Computed values

Formula  Symmetry  System  Method  Result
Na3Sc8Zr3S16  R3m  (10-17) surface  GGA-PBEsol  surface formation energy 0.6 J/m²
NiAs-type scandium monotelluride  P6₃/mmc  -  r2SCAN+rVV10  bulk elastic modulus 70 GPa
(101̄1) Co₃GeAs₂ surface  P6̄2m  -  r²SCAN  hydrogen adsorption energy calculated with the r²SCAN functional -0.01 eV
Al3VO6  P21/m  -  r2SCAN+U  net magnetic moment μ 0.0 μB/atom